First-principles data

[CCSD(T)//PBE0-D3(BJ)] gas-phase reaction Al(OtBu)3 + NH3 → Al(NH2)(OtBu)2 + tBuOH (remark: not checked against measurements): reaction enthalpy at 298 K = 51.8 kJ mol⁻¹
[LAK on r2SCAN geometries] amorphous Ga-Zn-O with Ga:Zn = 1:1, O atom (neighbours Zn at 1.96 Å (which has 3 O), Zn at 2.03 Å (4 O), Zn at 2.05 Å (4 O), Zn at 2.22 Å (4 O); 4.25 Å from the defect) at an O vacancy holding one H (charge 0; as H on metal; the missing O was bonded to 1 Ga and 3 Zn; nearest metals Ga at 1.9 Å, Zn at 2.4 Å, Zn at 2.6 Å, Ga at 2.8 Å and Zn at 2.9 Å) (remark: a learned potential made the glass; this form is never the stable one in HSE06): local s spin magnetization inside the PAW sphere = 0.005 electrons, p component of the local spin magnetization in the PAW sphere = 0.090 electrons
[r2SCAN-D4//ωB97X-D3(BJ)] the gas-phase dissociation Si(nPr)(OMe) → Si(nPr) + OCH3 (remark: not checked against measurements): bond dissociation energy D_0 = 4.42 eV
[r2SCAN on r2SCAN+rVV10 geometries] clean Cu(111), intact adsorbed trisilylamine, adsorbed at a surface density of 1.14 × 10¹⁴ per cm²: surface work function in the presence of the adsorbate = 4.16 eV
[LAK on r2SCAN geometries] amorphous InGaZnO4 with a low mass density of 4.75 g cm⁻³, O atom (bonded to 1 Ga and 2 Zn; 3.91 Å from the defect) at interstitial H (charge -1; as a hydroxyl; nearest metals Zn at 2.6 Å, Zn at 2.6 Å, In at 2.7 Å, Ga at 2.8 Å and Ga at 3.1 Å) (remark: such values missed their lab check; a learned potential made the glass; metals trap two of the electrons, and in HSE06 such forms are almost never as stable as charge +1): ¹⁷O quadrupole coupling constant (C_Q) = 4.14 MHz
[B3LYP-D4/C-PCM with no outer waters] [In(H2NSO3)(H2O)5]2+ (solvent: water), octahedral, singlet, ligand bound by 1 amide N; ligand, in any protonation state: sulfamate: bond length from In to the ligand's amide N = 2.279 Å, shortest indium–water bond length = 2.199 Å, longest In–water bond distance = 2.208 Å
[r²SCAN] B2 NiAl [Pm-3m], Pt on Al's site (remark: not checked against measurements): defect relaxation volume = 2.7 Å3, strain derivative of the formation energy under tensile biaxial strain in the (001) plane = -22 meV/%, formation energy change per unit tensile strain under [100] uniaxial stress = -7 meV/%
[ωB97M(2)//PBE0-D3(BJ)] the gas-phase reaction Ga(OtBu)3 → Ga(OtBu)2 + OtBu (remark: not checked against measurements): bond dissociation enthalpy, ΔH_298 = 391.6 kJ mol⁻¹
[harmonic transition-state theory on RPBE//rev-vdW-DF2] decomposition of the AlBr adsorbate to Al and Br adatoms on molybdenum (110) (remark: an earlier saddle may be higher; the saddle is mainly another motion than the bond's breaking): base-10 logarithm of the forward reaction rate constant in s⁻¹ at 200 °C = 7.5, base-10 logarithm of the forward reaction rate constant in s⁻¹ at 300 °C = 8.3, base-10 logarithm of the forward reaction rate constant in s⁻¹ at 400 °C = 8.9, log10 kb (s⁻¹ per site, unit coverages) at 300 °C = 7.9, log10 of the probability of reaction per surface impingement from the gas at 300 °C = 0.0
[PBEsol] clean AlAs(110), band of the C-C stretch of CH3 bonded to C (mixed with the rock of CH3 bonded to C; one mode per cell) at the reacting site after the step AsH2C(CH3)3(g) → AsHC(CH3)3* + H* (at two bonded surface atoms (bare Al and bare As)), 1.4 nm² cell (remark: not checked against measurements; the product may have lower forms): surface-normal component of the infrared intensity per cell = 1.2 km/mol
[transition-state theory on rev-vdW-DF2//r2SCAN+rVV10] AlN (10-10) surface, no adsorbates, etch step *NH2 + *NH → *N + NH3(g) (NH3 forming from NH2 and a neighbouring NH; once the site has reacted with 3 HCl), 0.93 nm² slab cell (remark: not checked against measurements; the initial surface may have a lower form; the products lie above the transition state): lg(k/s⁻¹) for passage over the barrier at 25 °C = -34.2, lg(k/s⁻¹) for passage over the barrier at 250 °C = -13.6, lg(k/s⁻¹) for passage over the barrier at 600 °C = -2.6
[rev-vdW-DF2] surface reaction cyclo[C(CCH3)CCHCHCH](ads) → cyclo[C(CCH2)CCHCHCH](ads) + H(ads) on NiSi(111) with mixed Ni/Si termination (remark: not checked against measurements): reaction energy at infinite separation of the adsorbed species = -0.20 eV
[ωB97M-V/SMD//B3LYP-D4] intermediate 1 in the scission of the Hf-O bond of HfO2 (cluster model Hf(OH)3-OHf(OH)3) by H2SO4 in an aqueous medium, 3 further explicit waters, etchant at 1 mol/L, its parts already together, a path on which the metal first binds the new group; at this point: with the bond whole and a new group other than water on the metal: WBI of the Hf–O bond to the leaving group = 0.48, IAO partial charge of the central Hf = 1.74 e, IAO partial charge of the leaving oxygen atom = -0.81 e
[r2SCAN+rVV10] amorphous SiO2 with a surface fluorine concentration of 4.1 at./nm², band of the antisymmetric Si-F stretch of F bonded to Si (one mode per cell), 1.5 nm² per periodic cell (remark: one small patch, and a learned potential made the glass): average length of the stretching bonds = 1.565 Å, Cartesian interatomic force constant along the bond = 34.5 eV/Å², participation of the named motion in the band = 76 %
[harmonic transition-state theory on RPBE//rev-vdW-DF2] elementary step Mo(OH)Cl4(ads) + H(ads) → MoCl4(ads) + H2O(ads) on tetragonal MoSi2(112) with Si termination (remark: the surface itself rearranges; the saddle is only one stage's, and another may be higher; DFT didn't follow the whole path): log10 of the forward rate constant in site⁻¹ s⁻¹ at 200 °C and unit coverages = -3.6, log10 of the forward rate constant in site⁻¹ s⁻¹ at 300 °C and unit coverages = -0.7, log10 of the forward rate constant in site⁻¹ s⁻¹ at 400 °C and unit coverages = 1.4, log10 kb (s⁻¹ per site, unit coverages) at 300 °C = 6.7
[HSE06] Si2N2O [Cmc21], O on N's site next to interstitial H, charge +1, spin 1/2, about C1 symmetry, nucleus: O with 2 Si at 1.60 to 1.65 Å, 2.34 Å from the atom with the most spin (remark: this charge is never the stable one): isotropic ¹⁷O hyperfine constant A_iso = -26.5 MHz, uniaxial hyperfine constant b of the oxygen-17 nucleus (A∥ = a + 2b) = -5.19 MHz, ¹⁷O NQCC = -5.48 MHz, asymmetry of the EFG tensor = 0.16, integrated spin magnetization in the atom's Voronoi volume = 0.030 electrons, integrated s spin density inside the atomic PAW sphere = 0.003 electrons
[rev-vdW-DF2] OH-terminated α-Al2O3(0001) with 15.3 bridging OH nm⁻², band of the O-H stretch of hydrogen-bonded OH bonded to two Al (the 3rd highest in wavenumber of 4 such; one mode per cell) at the reacting site before the step O-H* + O-MoF5* → (O)2MoF4* + HF (earlier: MoF6 binds at O-H and loses F as HF), 1.4 nm² per periodic cell (remark: such values missed their lab check in r2SCAN+rVV10): harm. freq. = 3506 cm^-1
[r2SCAN+rVV10] Ga0.75Sc0.25N (wurtzite), Al content 50% of cation sites, fully relaxed, single Al24Sc12Ga12N48 SQS: Bader charge of Al (average) = 2.50 e, Bader charge of Ga (average) = 1.64 e, Bader charge of Sc (average) = 1.89 e, Bader charge of N (average) = -2.13 e
[HSE06-D3(BJ)//r2SCAN+rVV10] amorphous TiO2 film surface with an areal OH density of 4.1/nm², H2 adsorbed on a full inhibitor layer of ethanol (bound by EtOH + OH* → C2H5O* + H2O; 4.1 per nm²), in-plane cell area 1.46 nm² (remark: r2SCAN+rVV10 missed its lab check on layers' densities and losses; one patch of a glass that a learned potential made): adsorption energy for molecular (undissociated) adsorption, negative if favourable = -0.11 eV
[ωB97M-V//ωB97X-D3(BJ)] the gas-phase ion-pair formation e⁻ + SH → S⁺ + H⁻ + e⁻ (remark: not checked against measurements): thermochemical onset at 0 K = 13.29 eV
[PBEsol on rescaled r2SCAN geometries] TiSi2 [Cmcm], free-standing (010) nanofilm (thickness 0.9 nm), 6-atomic-layer slab, both surfaces Si-terminated, unrelaxed spacing of 1.99 Å to the subsurface Ti layer, T = 300 K, transport along [001] (remark: not checked against measurements): ballistic conductance per width G/W at -0.2 eV relative to the Fermi level = 10.7 G₀/nm, ballistic conductance per width G/W at -0.1 eV relative to the Fermi level = 11.0 G₀/nm, ballistic conductance per width G/W at +0.1 eV relative to the Fermi level = 7.91 G₀/nm, ballistic conductance per width G/W at +0.2 eV relative to the Fermi level = 7.19 G₀/nm
[HSE06 (relaxed in HSE06)] interstitial oxygen in amorphous indium gallium zinc oxide (In:Ga:Zn = 2:1:3), site geometry at q = 0: peroxide, O(1)–In 2.09, 2.19 Å, O(2)–In 2.20 Å, O(2)–Zn 2.24 Å (remark: a learned potential made the glass; not checked against measurements, and a related check on crystals missed; the RPA puts such levels lower in energy; one site in one model): Ec − ε(0/−2) = 0.96 eV
[r²SCAN] monoclinic HfO2 [P21/c], interstitial Ru, in its lowest form at each charge (remark: not checked against measurements): defect relaxation volume for q = 0 = 11.8 Å3, slope of the defect formation energy versus biaxial strain in the (001) plane (tensile positive) for charge state 0 = -236 meV/%, strain derivative of the defect formation energy under uniaxial tension along [100], charge state 0 = -185 meV/%
[PBE0-D3(BJ)] gaseous YF: interatomic distance between the central yttrium atom and the fluorine atom of the ligand = 1.920 Å, IAO charge on the central Y = 0.48 e, Bader charge of the central Y atom = 0.77 e